Computed values

Q: What does r2SCAN+SOC give for the Cd_Sn defect in tetragonal Ti4CoSn (space group P4/mcc) (1 in 4)?
A: The N(E) within ~0.4 eV of EF is 1.243 states/eV per atom.

Task: estimate the r2SCAN+SOC result for N substituting for B in Mg2Rh5B4 (space group Fmmm) (8.33% N).
Answer: N(E) within ~0.4 eV of EF 0.191 states/eV per atom